Calculations on a two-dimensional (2D) nanosheet of indium monoselenide with optB88-vdW (remark: without LO-TO splitting) yield a highest zone-center phonon of 219 cm⁻¹.